1. Ba8SrPt4 [P-1], neutral C interstitial, 26-atom cell: PBEsol DOS near EF (about ±0.4 eV) 0.642 states/eV per atom
2. V4Au2CN [P-3m1], (10-10) surface, 12.6 Å film: HSE06 work function Φ 3.61 eV
3. Sr-Y-Pt compound Sr₄YPt₄ [C2/m]: PBEsol formation energy from the elements -0.72 eV atom⁻¹
4. La₄MnOS₆ [P6₃mc], neutral missing S atom (5-fold site), supercell of 24 atoms: r2SCAN (remark: not the ground state; doubtful: the run may have ended in a false, metastable or unconverged electronic or spin state) maximum host-atom displacement Δr_max 0.306 Å
5. Cs₂Ni₃S₄ (cesium nickel sulfide) [Fmmm], (1 1 0) slab, film 10.1 angstroms in thickness: r²SCAN+rVV10 CBM depth below vacuum 3.54 eV
6. AgCuIn₂Se₄ (silver copper indium selenide) [I4̄2m], (1 0 0) slab, film 8.9 angstroms in thickness: HLE16 valence band maximum below the vacuum level 6.83 eV
7. La-Pt-Au-Al compound LaPtAuAl₂ [P4/nmm], (1 0 0) slab, film 8.7 angstroms in thickness: HSE06 DOS near EF (about ±0.2 eV) 0.498 states/eV per atom
8. Nb₄NiP (niobium nickel phosphide) [P4/mcc], neutral O interstitial defect, 24-atom host supercell, chemical potentials taken from the elemental phases: r²SCAN+rVV10 formation energy -2.30 eV
9. Ir-Co compound Ir₂Co₃ [I4/mmm], (1 1 0) slab, film 5.6 angstroms in thickness: PET-OMat-S (machine-learned potential) E_surf 2.66 J m-2
10. Rb₂ThSnS₄ (rubidium thorium tin sulfide) [P2/m], neutral missing S atom (next to 1 Sn and 2 Th), supercell of 32 atoms: PBEsol calculated energy of the lowest unoccupied state relative to the highest occupied state 0.487 eV
11. BaSrBiF2 [I4mm]: HSE12s calculated energy gap 0.00 eV
12. Sr-Ca-Mg-Ag compound SrCaMg₂Ag₄ [Pmm2]: MS1 (remark: doubtful: it includes the strain energy of another functional's geometry) excess enthalpy over a mechanical mixture of Pmm2 SrCaAg₆ and Pmm2 SrCaMg₆ -145.2 meV/atom
13. V₄AlC₂P [P6̄m2]: HSE06 (remark: doubtful: it includes the strain energy of another functional's geometry) formation energy from the elements -0.76 eV atom⁻¹
14. tetragonal lead(II) titanate, Ta incorporated on the Pb sublattice, 1/8 substitution: HSE06 calculated largest energy gap near the Fermi level 2.194 eV, calculated energy of the lowest unoccupied state relative to the highest occupied state 0.000 eV
15. Co-Pt compound Co₅Pt₂ [C2/m], (0 0 1) slab, film 17.1 angstroms in thickness: PBEsol net magnetization 1.37 Bohr magnetons per atom
16. Co2Zr3Si4 [C2/m], Hf substituting for Zr (8-fold site), 16.7% Hf: MS0 DOS near EF (about ±0.4 eV) 0.555 states/eV per atom